DFT results

compound  space group  system  theory  remark  result
ordered CdTe$_{0.75}$Se$_{0.25}$  P$\bar{4}$3m, No. 215  -  ensemble Monte Carlo (on r2SCAN's valleys corrected by HSE06)  -  average electron transit velocity for the first 50 nm traveled in a 100 kV/cm field 4.11 10⁷ cm/s; electron drift velocity at 100 kV/cm 0.54 10⁷ cm/s
CuCd$_3$AlTe$_5$  P1, No. 1  bands: hse06, direction: fastest, kelvin: 300, field: 100, length: 50  ensemble Monte Carlo (on r2SCAN's valleys corrected by HSE06)  -  average electron transit velocity for the first 50 nm traveled in a 100 kV/cm field 3.89 10⁷ cm/s; MC-simulated electron mobility μ$_n$ along the applied field 1400 cm²/Vs
InGaSe$_3$  Cc, No. 9  bands: hse06, direction: fastest, kelvin: 300, field: 100, length: 50, height: 1.2  ensemble Monte Carlo (on r2SCAN's valleys corrected by HSE06, with an input set by hand)  with an input chosen by hand  average electron transit velocity for the first 50 nm traveled in a 100 kV/cm field 3.06 10⁷ cm/s; MC-simulated electron mobility μ$_n$ along the applied field 610 cm²/Vs
ordered In$_{0.8}$Ga$_{0.2}$P  I$\bar{4}$, No. 82  -  ensemble Monte Carlo (on r2SCAN's valleys corrected by HSE06)  -  average electron transit velocity for the first 50 nm traveled in a 100 kV/cm field 4.73 10⁷ cm/s; electron drift velocity at 100 kV/cm 0.93 10⁷ cm/s
ordered Cd$_{0.25}$Zn$_{0.75}$Se  P6$_3$mc, No. 186  bands: hse06, direction: fastest, kelvin: 300, field: 100, length: 50  ensemble Monte Carlo (on r2SCAN's valleys corrected by HSE06)  -  average electron transit velocity for the first 50 nm traveled in a 100 kV/cm field 3.65 10⁷ cm/s; MC-simulated electron mobility μ$_n$ along the applied field 950 cm²/Vs
AgGa$_3$As$_2$S$_2$  P$\bar{4}$m2, No. 115  bands: hse06, direction: fastest, kelvin: 300, field: 100, length: 50  ensemble Monte Carlo (on r2SCAN's valleys corrected by HSE06)  -  average electron transit velocity for the first 50 nm traveled in a 100 kV/cm field 3.92 10⁷ cm/s; MC-simulated electron mobility μ$_n$ along the applied field 2000 cm²/Vs
MgGa$_2$Se$_2$S$_2$  C2, No. 5  -  ensemble Monte Carlo (on r2SCAN's valleys corrected by HSE06)  -  average electron transit velocity for the first 50 nm traveled in a 100 kV/cm field 1.65 10⁷ cm/s; electron drift velocity at 100 kV/cm 1.43 10⁷ cm/s
Ga$_2$Se$_5$  Pnn2, No. 34  bands: hse06, direction: fastest, kelvin: 300, field: 100, length: 50, height: 0.38  ensemble Monte Carlo (on r2SCAN's valleys corrected by HSE06, with an input set by hand)  with an input chosen by hand  average electron transit velocity for the first 50 nm traveled in a 100 kV/cm field 0.76 10⁷ cm/s; MC-simulated electron mobility μ$_n$ along the applied field 87 cm²/Vs
rutile germanium oxide  -  bands: hse06, direction: fastest, kelvin: 300, field: 100, length: 50  ensemble Monte Carlo (on r2SCAN's valleys corrected by HSE06)  -  average electron transit velocity for the first 50 nm traveled in a 100 kV/cm field 1.52 10⁷ cm/s; MC-simulated electron mobility μ$_n$ along the applied field 470 cm²/Vs
ordered Mg$_{0.5}$Cd$_{0.25}$Zn$_{0.25}$Se  I$\bar{4}$2m, No. 121  -  ensemble Monte Carlo (on r2SCAN's valleys corrected by HSE06)  -  average electron transit velocity for the first 50 nm traveled in a 100 kV/cm field 2.52 10⁷ cm/s; electron drift velocity at 100 kV/cm 1.35 10⁷ cm/s
LiMgIn3P4  I222  bands: hse06, direction: fastest, kelvin: 300, field: 100, length: 50, alpha: 1.33, height: 0.53  ensemble Monte Carlo (on r2SCAN's valleys corrected by HSE06, with an input set by hand)  with an input chosen by hand  average electron transit velocity for the first 50 nm traveled in a 100 kV/cm field 3.53 10⁷ cm/s; MC-simulated electron mobility μ$_n$ along the applied field 1800 cm²/Vs
ordered Mg$_{0.5}$Hg$_{0.25}$Zn$_{0.25}$Te  I$\bar{4}$, No. 82  bands: hse06, direction: fastest, kelvin: 300, field: 100, length: 50, alpha: 0.95, height: 0.79  ensemble Monte Carlo (on r2SCAN's valleys corrected by HSE06, with an input set by hand)  with an input chosen by hand  average electron transit velocity for the first 50 nm traveled in a 100 kV/cm field 2.98 10⁷ cm/s; MC-simulated electron mobility μ$_n$ along the applied field 610 cm²/Vs
LiIn2AsS2  I-4m2  bands: hse06, direction: fastest, kelvin: 300, field: 100, length: 50, mass: 0.085, alpha: 1.36  ensemble Monte Carlo (on r2SCAN's valleys corrected by HSE06, with an input set by hand)  with an input chosen by hand  average electron transit velocity for the first 50 nm traveled in a 100 kV/cm field 3.94 10⁷ cm/s; MC-simulated electron mobility μ$_n$ along the applied field 1400 cm²/Vs
Cu$_2$InBS$_4$  I$\bar{4}$, No. 82  -  ensemble Monte Carlo (on r2SCAN's valleys corrected by HSE06)  -  average electron transit velocity for the first 50 nm traveled in a 100 kV/cm field 1.96 10⁷ cm/s; electron drift velocity at 100 kV/cm 1.16 10⁷ cm/s
ordered Mg$_{0.5}$Cd$_{0.5}$S  I$\bar{4}$2d, No. 122  -  ensemble Monte Carlo (on r2SCAN's valleys corrected by HSE06)  -  average electron transit velocity for the first 50 nm traveled in a 100 kV/cm field 1.52 10⁷ cm/s; electron drift velocity at 100 kV/cm 1.74 10⁷ cm/s
Cu$_2$CdSiSe$_3$S  Cm, No. 8  -  ensemble Monte Carlo (on r2SCAN's valleys corrected by HSE06)  -  average electron transit velocity for the first 50 nm traveled in a 100 kV/cm field 3.19 10⁷ cm/s; electron drift velocity at 100 kV/cm 0.92 10⁷ cm/s
BeInAlS$_4$  I$\bar{4}$, No. 82  bands: hse06, direction: fastest, kelvin: 300, field: 100, length: 50, height: 0.67  ensemble Monte Carlo (on r2SCAN's valleys corrected by HSE06, with an input set by hand)  with an input chosen by hand  average electron transit velocity for the first 50 nm traveled in a 100 kV/cm field 1.20 10⁷ cm/s; MC-simulated electron mobility μ$_n$ along the applied field 240 cm²/Vs
ordered Cd$_2$In$_{0.5}$Ga$_{0.5}$AsS$_2$  Cm, No. 8  bands: hse06, direction: fastest, kelvin: 300, field: 100, length: 50  ensemble Monte Carlo (on r2SCAN's valleys corrected by HSE06)  -  average electron transit velocity for the first 50 nm traveled in a 100 kV/cm field 3.76 10⁷ cm/s; MC-simulated electron mobility μ$_n$ along the applied field 1500 cm²/Vs
In$_2$TeSe$_4$  I4/m, No. 87  -  ensemble Monte Carlo (on r2SCAN's valleys corrected by HSE06)  with couplings borrowed from higher states  average electron transit velocity for the first 50 nm traveled in a 100 kV/cm field 0.96 10⁷ cm/s; electron drift velocity at 100 kV/cm 0.68 10⁷ cm/s
MgInAlS$_4$  Imma, No. 74  bands: hse06, direction: fastest, kelvin: 300, field: 100, length: 50  ensemble Monte Carlo (on r2SCAN's valleys corrected by HSE06)  -  average electron transit velocity for the first 50 nm traveled in a 100 kV/cm field 2.30 10⁷ cm/s; MC-simulated electron mobility μ$_n$ along the applied field 540 cm²/Vs
CuHgZnAlTe$_4$  I$\bar{4}$, No. 82  bands: hse06, direction: fastest, kelvin: 300, field: 100, length: 50  ensemble Monte Carlo (on r2SCAN's valleys corrected by HSE06)  -  average electron transit velocity for the first 50 nm traveled in a 100 kV/cm field 3.22 10⁷ cm/s; MC-simulated electron mobility μ$_n$ along the applied field 1700 cm²/Vs
GaHgLiTe3  C2221  bands: hse06, direction: fastest, kelvin: 300, field: 100, length: 50  ensemble Monte Carlo (on r2SCAN's valleys corrected by HSE06)  -  average electron transit velocity for the first 50 nm traveled in a 100 kV/cm field 2.32 10⁷ cm/s; MC-simulated electron mobility μ$_n$ along the applied field 640 cm²/Vs